Calculated properties

Task: estimate the AM05 result for nickel monosilicide (NiSi) (C2) (remark: doubtful: it includes the strain energy of another functional's geometry).
Answer: E − E(Pmmn ordering) 173.8 meV per atom

Q: What does HSE06+D3(BJ) give for TeSeO4 (C2) (remark: doubtful: it includes the strain energy of another functional's geometry)?
A: The E − E(Pmmn ordering) is -5.513 meV per atom.